Computed values

Within DFT (r2SCAN), a Zn atom (bonded to 4 O; 2.96 Å from the defect) at an O vacancy (charge 0; the missing O was bonded to 1 In and 3 Zn; nearest metals Zn at 1.7 Å, In at 2.4 Å, Zn at 2.4 Å, Zn at 2.7 Å and Zn at 3.0 Å) in amorphous In-Zn mixed oxide with a molar In-to-Zn ratio of 1:2 (remark: such values missed their lab check; a learned potential made the glass) is found to have a C_Q (e²qQ/h) of ⁶⁷Zn of 22.5 MHz and an electric-field-gradient (EFG) asymmetry η of 0.20.
Within r²SCAN+rVV10, GaMe3 adsorbed on AlN(0001), with OH on three in four of the top Al atoms and H2O on the rest (molecular adsorbate, areal density 1.00 nm⁻²) (remark: the slab has an unscreened polarization field; the surface is metastable, as it has a lower form; a bond of the surface opens) is found to have a shortest interfacial Ga-O bond, adsorbate Ga to substrate O of 2.16 Å and a largest adsorption-induced change in Ga-C bond length of 0.030 Å.
Within hybrid DFT (HSE06), a Hf atom occupying a Si lattice site neighboring a Hf atom occupying a Si lattice site (Hf_Si–Hf_Si) in low quartz (silicon dioxide) (charge +1, spin 1/2, about C1 symmetry, nucleus: O with 1 Si at 1.62 Å and 1 Hf at 1.93 Å, 2.47 Å from the atom with the most spin) is found to have a principal component of A(¹⁷O) with the smallest absolute value of -7.63 MHz, an intermediate-magnitude principal value of the ¹⁷O hyperfine tensor of -8.13 MHz, a ¹⁷O principal hyperfine coupling constant (largest in magnitude) of -45.8 MHz and a core-polarization contribution to the ¹⁷O isotropic hyperfine coupling constant of 10.3 MHz.
Within r²SCAN on r²SCAN+rVV10 geometries, one H2O molecule in amorphous SnO2 (at one cell's lowest site, centred 1.72 Å from the nearest atom of the undisturbed glass, closest contact H to O 1.38 Å) (remark: not checked against measurements; a learned potential made the glass; bonds of the glass change; for the intact gas, which may also react with the glass) is found to have an incorporation energy E_inc (free-gas reference, negative means bound) of -0.48 eV.
The reaction Ga* + Cl* + H2(g) → GaH* + HCl(g) at a top Ga atom (originally bonded to 3 N and 2 Cl) on GaN(0001) with 0.75 ML Cl (relative to top-layer Ga) (periodic surface cell, 1.05 nm² in area) was studied in rev-vdW-DF2//r²SCAN+rVV10 (remark: not checked against measurements; the polar slab has an unscreened field), where its reaction energy for uptake of the ligand equals 0.86 eV.
Within r²SCAN+rVV10, the reaction N-Al(NH2)(OiPr)* + NH3 → N-Al(NH2)2* + iPrOH (co-reactant's ligand exchange; following N-H* + AlMe2(OiPr) → N-AlMe(OiPr)* + CH4 and then N-AlMe(OiPr)* + NH3 → N-Al(NH2)(OiPr)* + CH4; the grafted Al is bonded to one N and two NH2 of the surface) on β-Si3N4(0001) with 6.0 NH2 and 6.0 NH per nm² (1.50 nm² cell) is found to have a pre-reaction HOMO level of the slab relative to E_vac of -4.48 eV, a slab LUMO energy relative to vacuum before the reaction step of -0.71 eV, a slab HOMO energy vs. vacuum after reaction (any gas-phase product removed) of -4.30 eV and a slab LUMO energy relative to vacuum after the reaction step (any gaseous product removed) of -0.74 eV.
the reaction Si2H6* + Cl* → SiH3SiH2* + HCl* on Si-terminated TiSi(210) (axes b < c < a) was studied in harmonic transition-state theory on RPBE//rev-vdW-DF2 (remark: an adsorbate has partly split; only an estimate, as no saddle converged), where its log10 of the forward rate constant in s⁻¹ at 200 °C, per site at unit coverages equals -0.4, its log10 of the forward rate constant in s⁻¹ at 300 °C, per site at unit coverages equals 1.9 and its log10 of the forward rate constant in s⁻¹ at 400 °C, per site at unit coverages equals 3.5.
interstitial-type O defect near the boundary of non-crystalline HfO2 on non-crystalline InGa3Zn2O8 (0.1 Å into amorphous HfO2 from interface 2, bonded to 1 Hf + 2 O at charge +2 and to 2 Hf + 1 In at charge -2) was studied in hybrid DFT (HSE06) (remark: one site in one model; this method missed its lab check), where its isotropic HFCC (17O) of the atom with the largest spin population, charge state -1 equals -57.9 MHz.
Within DFT (r2SCAN), zinc blende GaN with Sr on 16.7% of the cation sites and Si on 16.7% of the cation sites (stress-free, one quasi-random Ga32Sr8Si8N48 cell) (remark: not checked against measurements) is found to have an a-axis lattice parameter of 4.613 Å.
Substitutional Nb (Nb_Ge) in germanium (Ge) (defect charge +1, off-center Nb resembling an interstitial next to a vacancy, scattering by free carriers excluded, 1e20 defects per cm³, at 300 K within the RTA) was studied in r²SCAN + T-matrix and Boltzmann transport (remark: this method missed its lab check on dopants that give free carriers; rough, as its electronic state depends on the k-points), where its frequency below which phonons contribute 50% of κL equals 0.85 THz and its Λph at 50% cumulative κph equals 1500 nm.
Within one-shot HSE06 on r²SCAN+rVV10 orbitals and geometries, a free-standing (101) film of 12 cation layers cut from polar orthorhombic (Pca21) HfO2 (polar axis c, 1×2 cell, with 1 × (O²⁻ added on the positive face and O²⁻ taken off on the negative face) per 73 Å² cell) (remark: not checked against measurements; the bare film is only metastable) is found to have a total-energy difference from the pristine slab per charge pair introduced at the surfaces (negative = stabilizing) of -2.643 eV and a change in ionization potential relative to the bare film (from the bulk VBM, averaged over both surfaces) of 0.10 eV.
A Ti atom occupying an Y lattice site (Ti_Y) in cubic yttria (charge 0, spin 1/2, on the Y site with 6 O at a mean 2.28 Å, about S6 symmetry, nucleus: Ti with 6 O at 2.14 to 2.16 Å, part of the defect and with the most spin) was studied in DD-PBE0 on HSE06 geometries (remark: transition-metal guests' couplings missed their lab check; much of the isotropic part may be the PAW potential's error; the orbital term is left out, and may be large), where its ⁴⁷Ti isotropic hyperfine coupling constant equals 34.6 MHz.
Within DD-RSH-CAM, an Au atom occupying a Ge lattice site (Au_Ge) in ordered GeSe0.75S0.25 (space group P-1) (ordered alloy, Wyckoff position 2i with 1 S and 2 Se neighbors at an average distance of 2.53 Å) (remark: spin-orbit coupling matters here, and is left out; may be too deep; less sure for a partly filled d or f shell; this method missed its lab check) is found to have a (0/1−) charge transition level above the VBM of 0.18 eV and a (0/1−) charge transition level below the CBM of 1.23 eV.
An O atom (bonded to 2 Ga and 1 Zn; 3.59 Å from the defect) at an O vacancy holding one H (charge +1; as H on metal; the missing O was bonded to 1 Ga and 2 Zn; nearest metals Zn at 1.6 Å, Zn at 1.9 Å, Ga at 2.8 Å, Ga at 3.2 Å and Ga at 3.4 Å) in amorphous Ga-Zn oxide (Ga:Zn = 1:1) was studied in DFT (r2SCAN) (remark: not checked against measurements; a learned potential made the glass; includes a lasting rearrangement of the glass; without the cell's charged background, about 0.2 eV higher per unit of positive charge; with the core hole its sign may differ), where its O 1s BE shift (initial state only) vs. mean O BE of the defect-free film equals 0.22 eV and its initial-state ΔBE(O 1s) vs. the same atom without the defect equals 0.14 eV.
Si-C scission of SiF3-CH2OH by HF2⁻ in water, modelling a low-k film before or after plasma exposure (1 M etchant, 3 more waters treated explicitly, associative channel) was studied in ωB97M-V/SMD//B3LYP-D4 (remark: this method missed its lab check; the change with temperature is unreliable), where its ΔG‡(80 °C, largest rise from reactants or any earlier minimum) equals 106.1 kJ/mol and its common logarithm of the transition-state theory (TST) rate per bond per second in 1 molar etchant at 80 °C equals -2.8.
Within rev-vdW-DF2, MoH2(EtCp)2 adsorbed on Mo(110) precovered with 1.7 (EtCp) per nm² (slab area 1.75 × 10⁻¹⁴ cm² per cell) (remark: an adsorbate's ring lies on the surface, and has nearly left its metal) is found to have a shortest bond from adsorbate Mo to surface Mo of 2.66 Å, a nearest-neighbour C_ads–Mo_surf distance of 2.14 Å, a nearest-neighbour H_ads–Mo_surf distance of 1.89 Å, a longest intra-adsorbate C-C bond length of 1.54 Å, a longest Mo-C bond length in the adsorbate of 2.37 Å and a longest Mo-H bond length in the adsorbate of 1.86 Å.
Ni at an interstitial site (Ni_i) in corundum (aluminum oxide) (neutral charge state) was studied in hybrid DFT (HSE06), where its on-site IFC of Ni (softest axis) equals 6.7 eV/Å², its on-site force constant of Ni along the intermediate principal axis equals 14.4 eV/Å² and its Ni self-force constant along the stiffest principal axis equals 28.6 eV/Å².
A Pt atom occupying a Zr lattice site (Pt_Zr) in m-zirconium dioxide (μ_tot(q = -1) = 1 μB, μ_tot(q = -2) = 0 μB, q = -2 in a metastable atomic configuration) was studied in HISS (remark: one charge is never the lowest (negative U); the host also self-traps holes; such barriers missed their lab check, and real ones can be far lower), where its classical hole capture barrier at charge -2 from the configuration coordinate diagram equals 2.42 eV and its hole capture barrier from Marcus theory (initial charge state -2) equals 1.87 eV.
Within RPBE//rev-vdW-DF2, I loss from SiI2N(C(CH3)(NCH3))(CH3)* to give SiIN(C(CH3)(NCH3))(CH3)* + I* on the Co/Si-terminated (110) facet of CoSi2 (remark: not checked against measurements) is found to have a ΔE_rxn (species adsorbed separately) of -0.04 eV.
the dissociation of adsorbed RuF3 into adsorbed RuF2 and F on the Al/Ru-terminated RuAl(110) surface was studied in rev-vdW-DF2 (remark: this method missed its lab check; further bonds break past the saddle), where its ETS − EIS, with the adsorbed reactant as initial state equals 0.59 eV.
A Br atom occupying a Te lattice site (Br_Te) in zinc telluride (ZnTe) was studied in DD-RSH-CAM (remark: this method missed its lab check), where its most positive thermodynamically stable charge state equals 1 e and its minimum stable charge q_min equals -1 e.
Within rev-vdW-DF2//r²SCAN+rVV10, the reaction Hf(C2H5)* + F* + Zn(C2H5)2(g) → Hf(C2H5)2* + ZnF(C2H5)(g) at a top Hf atom (originally bonded to 6 F; already out on the surface, 6.3 Å from its lattice site) on fluorinated monoclinic HfO2(-111), with 18.3 F per nm² (in a rebuilt form of the surface, 1.31 nm² cell) (remark: not checked against measurements; the surface has many rebuilt forms, and lower ones may exist; the surface is metastable, as it has a lower form) is found to have a reaction energy for uptake of the ligand of 1.19 eV.
an O vacancy with added 2 H near the interface of SiO2 on the polar faces of 4H-SiC (5.0 Å into the amorphous SiO2 from interface 1, the Si face (0001) of 4H-SiC against SiO2) was studied in HISS (remark: one site in one model; shallow levels aren't counted; the passivant doesn't stay bonded at the defect), where its stable charge state q at EF = EV (4H-SiC) equals 2 e and its thermodynamically stable charge state with the Fermi level at the 4H-SiC CBM equals 0.00 e.
Within DD-r²SCAN, a Zn atom occupying a Ge lattice site (Zn_Ge) in rutile germania (space group P4_2/mnm) (spin magnetic moments of 3 and 2 μB in charge states +1 and 0, respectively) (remark: such values missed their lab check) is found to have a vertical photoluminescence energy for electron capture at charge +1 of 3.73 eV and a vertical hole photoionization energy of the defect in charge state +1 of 1.27 eV.
An O atom (neighbours Zn at 1.87 Å (which has 4 O), In at 2.04 Å (5 O), In at 2.12 Å (5 O)) in amorphous oxide with a metal composition of In:Ga:Zn = 4:2:3 (quenched, defect-free, sample ID 6, 1 eV broadening applied, energy calibrant: measured ZnO peak) was studied in r²SCAN with a full core hole (remark: not checked against measurements; a learned potential made the glass), where its oxygen K-edge photoabsorption cross section at peak 1 of 4 equals 0.76 Mb, its maximum cross-section σ_max of O K-edge absorption peak 2 of 4 equals 0.80 Mb, its σ_abs at the 3rd of 4 O K-edge peaks equals 0.81 Mb and its cross section at the 4th of 4 maxima in the O K-edge XANES equals 0.49 Mb.
the reaction IrF* → Ir* + F* on Al/Ir-terminated IrAl(110) precovered with 15.6 Al per nm² (slab area 1.02 × 10⁻¹⁴ cm² per cell) was studied in harmonic transition-state theory on r²SCAN+rVV10//rev-vdW-DF2 (remark: the same calculation in rev-vdW-DF2 missed its lab check on clean surfaces' barriers; no saddle, as the path falls straight to the products), where its log10(kf/s⁻¹) at 200 °C equals 9.7, its log10(kf/s⁻¹) at 300 °C equals 10.1 and its log10(kf/s⁻¹) at 400 °C equals 10.5.
Within r²SCAN+rVV10, the reaction As-Se + HCl → As-Cl + H-Se of one molecule with one As-Se bond in amorphous As2Se3 (at one 2.41 Å bond picked as typical, with the attacked As bonded to 3 Se, and the leaving Se to 2 As at an angle of 93° to the bond) (remark: barely checked against measurements; a learned potential made the glass; probably about 0.2 eV too low, to judge by coupled cluster on molecules; the highest of 2 saddles; next to no barrier is left with zero-point energy) is found to have an Ea (from the molecule's lowest state next to the bond) of 0.02 eV.
Ru(C5H5)2 adsorbed on the clean Co(0001) surface (molecular adsorbate, areal density 1.19 nm⁻²) was studied in r²SCAN+rVV10 (remark: partly dissociated, with a bond stretched by over 18%; at best metastable, as a reacted form is lower in r2SCAN+rVV10), where its slab deformation energy equals 0.47 eV, its deformation energy of the adsorbate equals 6.10 eV, its interaction term of the adsorption energy, with adsorbate and surface in their deformed geometries equals -7.68 eV and its Ec^nl contribution to E_ads equals -1.08 eV.
Within hybrid DFT (HSE06), interstitial H in loosely packed, low-density amorphous InGaZnO4 (5.53 g/cm³) (mean across samples, EF at CBM, reservoir ½H2) (remark: a learned potential made the glass; the activation energy is too high, to judge by measurements) is found to have a sum of the lowest formation energy and the long-range migration barrier, charge +1 of 0.34 eV.
Within DFT (r2SCAN), an ordered alloy formed by replacing 1 out of every 8 In atoms with Si in indium(III) phosphide (InP) (space group F-43m) (In7SiP8 (F-43m), uncharged cell, stretched in the [111] direction with all other strains free to relax) is found to have a separation of the silicon–phosphorus neighbours most extended by the load at 0% applied tensile strain of 2.354 Å, a separation of the silicon–phosphorus neighbours most extended by the load at 1% applied tensile strain of 2.363 Å, a separation of the silicon–phosphorus neighbours most extended by the load at 2.5% applied tensile strain of 2.377 Å, a separation of the silicon–phosphorus neighbours most extended by the load at 5% applied tensile strain of 2.416 Å, a separation of the silicon–phosphorus neighbours most extended by the load at 7.5% applied tensile strain of 2.465 Å and a separation of the silicon–phosphorus neighbours most extended by the load at 10% applied tensile strain of 2.534 Å.
An In atom (neighbours O at 2.09, 2.12, 2.21, 2.33 and 2.45 Å; H at 1.85 Å; nearest metal Zn at 3.10 Å; 1.85 Å from the defect) at interstitial H (charge -1; as H on metal; nearest metals In at 1.9 Å, In at 1.9 Å, Zn at 2.3 Å, In at 2.7 Å and Ga at 3.3 Å) in amorphous oxide with a metal composition of In:Ga:Zn = 3:2:1 was studied in HSE06 on r²SCAN geometries (remark: such values missed their lab check, which had only other elements; a learned potential made the glass; usually not the lowest form at this charge), where its nuclear quadrupole interaction constant C_Q(¹¹⁵In) equals -314 MHz and its electric-field-gradient (EFG) asymmetry η equals 0.25.
Within optB88-vdW//rev-vdW-DF2, CH2CNHCH adsorbed on Ni(111) (remark: the same calculation in rev-vdW-DF2 missed its lab check) is found to have a formation energy relative to CH4(g), NH3(g) and H2(g) of 3.70 eV.